DFT results

SevenNet-l3i5 (machine-learned potential) run on WGeSi [I4mm] finished: cell volume per atom = 14 Å^3/atom
LDA run on Pd₂Pt₄Ge₃ [Amm2, no. 38] finished: cell volume per atom = 15 Å^3/atom
r²SCAN run on BaGa₄Sn [P3m1, no. 156] finished: cell volume per atom = 24 Å^3/atom
Stillinger-Weber (force field) run on Hg₂ZnSeTe₂ [I4̄m2, no. 119] finished: cell volume per atom = 30 Å^3/atom